First-principles data

- VCrGeC (P-3m1, #164): r2SCAN meta-GGA area fraction of {0001} facets in the Wulff shape 14.1 %
- HfNbAlC (P-3m1, #164): r2SCAN meta-GGA area fraction of {0001} facets in the Wulff shape 15.1 %
- Th2CH2 (P-3m1, #164): r2SCAN meta-GGA area fraction of {0001} facets in the Wulff shape 33.1 %
- LiEuAg2P2 (P-3m1): r2SCAN meta-GGA area fraction of {0001} facets in the Wulff shape 18.6 %
- rosiaite-type lead metaantimonate: r2SCAN meta-GGA area fraction of {0001} facets in the Wulff shape 33 %
- Ti6CO2 (P-31m): r2SCAN meta-GGA area fraction of {0001} facets in the Wulff shape 12.5 %
- β-niobium hemicarbide: r2SCAN meta-GGA area fraction of {0001} facets in the Wulff shape 3.4 %
- KLa2Se3 (P-3m1, #164): r²SCAN+rVV10 area fraction of {0001} facets in the Wulff shape 10 %
- BaPd3Cu2 (P6/mmm, #191), face: (0 0 1): r2SCAN meta-GGA area fraction of {0001} facets in the Wulff shape 3 %